Simulation summary

Q: What does r2SCAN+rVV10 give for Na3LaSc2Se6 (C2/m)?
A: The volume is 24 A^3/atom.

Task: estimate the r2SCAN+rVV10 shifted to the HSE06 gap result for Sr6As2PN (P21/c).
Answer: refractive index n (λ → ∞) 2.66, optical dielectric constant 7.09, n(589 nm) 3.20, Δn(λ → ∞) 0.074, refractive-index anisotropy at 589 nm 0.270 and lowest photon energy with direct absorption coefficient α_dir ≥ 1 μm⁻¹ 1.58 eV